formula	case	functional	shortest bond from adsorbate Cl to surface W [Å]
Cl2 adsorbed on W(110), with half a layer of O in threefold hollows (2×1)	coverage 0.88 per nm², reacted: split into 2 × Cl (on W), 1 Cl-Cl bond opened	RPBE	2.50